Simulation summary

compound  case  functional  remark  shortest H(adsorbate)-La(surface) bond length [Å]  largest change in C–H bond distance upon adsorption [Å]  maximum adsorption-induced C–C bond length change [Å]
C2H6 adsorption on hydroxylated hexagonal La2O3(0001), OH coverage 10.0 nm⁻²  molecularly adsorbed at 0.83 per nm²  r2SCAN+rVV10  one of several forms of this termination; the surface is metastable, as it has a lower form  3.07  0.003  0.000